| Formula | Symmetry | System | Functional | Remark | Result |
|---|---|---|---|---|---|
| TaPO$_{5}$ | P4/nmm | neutral P-site vacancy, 28 atoms per supercell | r2SCAN | - | net μ$_{spin}$ per cell 5 μ_B |
| AgGa$_{2}$AsSe$_{2}$ | I-4m2 | substitutional Sn impurity at the Ga site, 1/10 substitution | r2SCAN+D3(BJ) | - | net μ$_{spin}$ per cell 0.926 μ_B; max. atomic spin moment m$_{s}$ 0.154 μ_B |
| wurtzite ZnTe | P6$_{3}$mc | substitutional Ni impurity at the Zn site, 1/18 substitution | HSE06 | - | net μ$_{spin}$ per cell 2 μ_B |
| orthorhombic CuGeO3 | Pmma | Pt substituting for Cu, 1 in 6 | r2SCAN | not the ground state | net μ$_{spin}$ per cell 5 μ_B; max. atomic spin moment m$_{s}$ 0.719 μ_B |
| YBiO$_{2}$I$_{2}$ | - | substitutional Te impurity at the I site (next to 1 Bi, 4 I, 4 O and 4 Y) in a sheet, 1/8 substitution | PBEsol | doubtful | net μ$_{spin}$ per cell 0.333 μ_B; max. atomic spin moment m$_{s}$ 0.192 μ_B |
| Cs$_{3}$PoSe | P-6 | substitutional As impurity at the Po site (site 2 of 2), 1/6 substitution | LDA | - | net μ$_{spin}$ per cell 1 μ_B; max. atomic spin moment m$_{s}$ 0.739 μ_B |
| GaAl$_{5}$P$_{4}$As$_{2}$ | P3m1 | neutral P-site vacancy (site 4 of 4), 36 atoms per supercell | r2SCAN+D4 | doubtful | net μ$_{spin}$ per cell 1 μ_B |
| Mg$_{3}$NiO$_{4}$ | Cmmm | neutral Ni-site vacancy, 32 atoms per supercell | r2SCAN | - | net μ$_{spin}$ per cell 4 μ_B; max. atomic spin moment m$_{s}$ 1.373 μ_B |
| LaVOSe$_{2}$ | C2/m | substitutional Sn impurity at the vanadium site (12-fold site), 1/6 substitution | HISS | - | net μ$_{spin}$ per cell 11 μ_B; max. atomic spin moment m$_{s}$ 2.618 μ_B |
| Ba$_{2}$CePtO$_{6}$ | Fm-3m | neutral Ce-site vacancy, 40 atoms per supercell | PBEsol+SOC | doubtful: the moment doesn't fit the electron count, so bands are partly filled on this k-mesh | net μ$_{spin}$ per cell 2.64 μ_B; max. atomic spin moment m$_{s}$ 0.323 μ_B; maximum on-site orbital magnetic moment (absolute value) 0.225 μ_B |
| Na$_{2}$GaI$_{3}$ | C2/m | substitutional Te impurity at the I site (site 1 of 2), 1/15 substitution | r2SCAN | - | net μ$_{spin}$ per cell 1 μ_B; max. atomic spin moment m$_{s}$ 0.190 μ_B |
| WO$_{3}$ | P4/nmm | substitutional Li impurity at the W site, 1/8 substitution | r2SCAN | - | net μ$_{spin}$ per cell 1 μ_B |